La2Y2PtCu3 (Pmm2), Pmm2 order with 25% unlike pairs / PBEsol / density of states N(E) averaged over approximately E_F ± 0.4 eV 0.869 states/eV per atom / total energy with respect to the Pmm2 configuration with 75% unlike-atom pairs 0.045 meV per atom